V2O5 (vanadium pentoxide) [C2/m], temperature: 100 | Boltzmann equation in r2SCAN+U | average frequency-normalised phonon broadening at 100 K from r2SCAN+U Boltzmann transport calculations 2.67 % | wave-like tunneling fraction of the lattice thermal conductivity at 100 K from the Boltzmann transport equation with r2SCAN+U 4.21 %